Simulation summary

Task: estimate the PBEsol+DMFT result for a thin (001)-oriented layer of Ir6NiGa5 (around 13 Å thick, {110} surface in the parent cubic setting, substitutional Cd on the outermost Ga sites).
Answer: largest lasting moment of a d shell in the paramagnet 0.337 μB, largest instantaneous moment of a d shell 1.080 μB and mass enhancement of the quasiparticles 1.210

Task: estimate the DFT-HSE06 result for the (110) monoclinic Zr2VTe4 surface (C2/m, monoclinic) (11.2 Å thick film).
Answer: largest spin moment on one atom 2.589 μB